Compound; Space group; Case; Theory; Remark; Result
decomposition of MoOCl4* to MoCl4* + O* over silicon-terminated Mo3Si(110) with preadsorbed molybdenum (17.7 atoms/nm²); -; 1.35 nm² surface supercell; r²SCAN+rVV10//rev-vdW-DF2; "the same calculation in rev-vdW-DF2 missed its lab check on clean surfaces' barriers; the saddle has no imaginary mode on a rigid slab; a reactant or product has no intact minimum"; "transition-state level on the energy profile, with the gas-phase reactant as zero -8.46 eV; E_TS(covered) − E_TS(clean), both relative to the gas phase -5.24 eV"
α-Al2O3(0001), hydroxylated, 15.3 bridging OH groups/nm²; -; "reaction O-AlMe(OiPr)* + OH → O-Al(OH)(OiPr)* + Me (ligand's substitution by a radical; following O-H* + AlMe2(OiPr) → O-AlMe(OiPr)* + CH4; the grafted Al is bonded to one O and one OH of the surface), surface cell area 1.37 nm²"; rev-vdW-DF2//r²SCAN+rVV10; not checked against measurements; "ΔE_rxn from the separated reactants to the separated products -2.08 eV; ΔE_rxn from the separated reactants to the adsorbed products, prior to desorption -2.35 eV; desorption energy E_des (gaseous product) 0.27 eV"
RuSi; Pm-3m; Sn migration by the vacancy mechanism, on Si's site, paired with a vacancy of Si, rich limits set by the pure elements or spontaneous vacancies, ignoring other compounds; RPBE on r²SCAN geometries; "the same calculation in r2SCAN missed its lab check; diffusion in real samples may be far faster"; "E_a for diffusion, equilibrium c_v, Ru-rich 1.99 eV; E_a for diffusion, equilibrium c_v, Si-rich 2.46 eV"
the reaction Ru(C2H5)(Cp)* → Ru(Cp)* + C2H5* on Ru(10-11); -; -; RPBE//rev-vdW-DF2; "an adsorbate's ring lies on the surface, and has nearly left its metal; the barrier may be too low, as DFT didn't follow the whole path; the barrier may be far too high, as the path may not begin at the reactant's lowest pose"; intrinsic activation energy of the surface step, from the adsorbed reactant 0.68 eV
α-Si3N4; -; Er atom occupying a Si lattice site (Er(Si)), at the 6c position, 4 × N at ⟨d⟩ = 1.74 Å; r²SCAN with HSE06 band edges; "the carriers may be the host's own; a further charge may be stable; this method missed its lab check"; lowest charge state that is stable -1 e
ZrN; Fm-3m; randomly placed Ru atoms on Zr sites, 2.9 per 100 lattice sites, or 6% of the Zr sites; r²SCAN on PBEsol geometries; -; density of states at the Fermi level 0.31 states/(eV atom)
reaction IrF6* → IrF5* + F* on Si-terminated IrSi(011) (axes b < a < c) precovered with 3.8 N(CH3)2 per nm²; -; 1.57 nm² surface supercell; rev-vdW-DF2; "this method missed its lab check on clean surfaces' barriers; the layer rearranges into a higher form than its reference, and a lower one may exist; any barrier to entering the layer is left out"; transition-state level on the energy profile, with the gas-phase reactant as zero -4.28 eV
a-InGaZnO (In:Ga:Zn = 2:3:1); -; "O atom (bonded to 1 In and 2 Ga; 2.73 Å from the defect) (the higher in coupling of 2 such) at an O vacancy holding two H (charge +2; as one H on metal and a hydroxyl; the missing O was bonded to 1 In, 2 Ga and 1 Zn; nearest metals Ga at 1.8 Å, Ga at 2.3 Å, In at 2.4 Å, Zn at 2.8 Å and Ga at 3.4 Å)"; r2SCAN; "such values missed their lab check; a learned potential made the glass"; "C_Q(¹⁷O) 4.21 MHz; asymmetry parameter η of the electric field gradient tensor 0.50"